With r²SCAN, we obtain for Nb (Fddd) (+1.5% biaxial strain in the (010) plane) a DOS near E_F (about ±0.2 eV) of 1.083 states/eV per atom, a mean Fermi speed of 5.567 10⁵ m/s and an avg. in-plane stress (+ = tension) of 2.767 GPa.
With GGA-PBEsol, we obtain for MoNi₃Al₂ (P4/mmm) a DOS near E_F (about ±0.2 eV) of 0.659 states/eV per atom, a Hill shear modulus of 87.17 GPa, an E_Hill of 228.3 GPa, a c11 of 286.6 GPa, a c12 of 146.2 GPa and a c13 of 175.9 GPa.
Calculations on face-centered cubic Au (+1.5% [111] uniaxial strain) with LDA yield a DOS near E_F (about ±0.2 eV) of 0.292 states/eV per atom, a mean Fermi speed of 13.18 10⁵ m/s, an orientationally averaged unscreened plasma frequency of 8.799 eV, a basal-plane Drude plasma energy ħω_p of 8.828 eV, a c-axis unscreened plasma energy of 8.740 eV and a ρ × λ (directional average) of 8.520 10⁻¹⁶ Ω m². In experiments on unstrained Au (Fm-3m), the plasma energy is 9.02 eV (Drude fit to measurements, epsilon infinity taken as 1), the plasma energy is 8.83 eV (optical constants) and the plasma energy is 9.01 eV (unscreened Drude value).
With WC, we obtain for PtGa (P6₃/mmc) (at the lattice parameters of PtSn) a DOS near E_F (about ±0.2 eV) of 0.333 states/eV per atom and a mean Fermi speed of 7.843 10⁵ m/s.
With r²SCAN, we obtain for CuSnAs₂ (I4̄2d) a DOS near E_F (about ±0.2 eV) of 0.505 states/eV per atom.
Calculations on Ti₃W₅ (Pmm2) with r²SCAN+SOC yield a DOS near E_F (about ±0.2 eV) of 1.046 states/eV per atom.
Calculations on RhZn₂In (I4̄m2) with GGA-PBEsol yield a DOS near E_F (about ±0.2 eV) of 0.310 states/eV per atom, a mean Fermi speed of 6.737 10⁵ m/s, a Hill shear modulus of 53.10 GPa, an E_Hill of 141.1 GPa, a c11 of 179.1 GPa and a c12 of 142.3 GPa.
With N12-SX, we obtain for 1T-TiSe₂ (P3̄m1) (+3.6% [112̄0] uniaxial strain) a DOS near E_F (about ±0.2 eV) of 0.074 states/eV per atom.